[DFT (PBEsol)] TiNiSi (P-62m), (10-10) surface, 10.5 Å film: surface energy = 2.86 J/m2
[AM05] chalcopyrite CuBSe2 (I-42d), Sn substituting for Cu, 1 in 8 (remark: doubtful: it includes the strain energy of another functional's geometry): substitution energy = 3.08 eV
[DFT (PBEsol)] Ge7Si5 (Pm, no. 6), neutral germanium vacancy (site 6 of 7), 24-atom supercell, Si-rich conditions: formation energy = 3.28 eV
[DFT (PBEsol)] BaMgAg (I4/mmm, no. 139): lowest optical phonon at the zone centre (negative if imaginary) = 55.12 cm⁻¹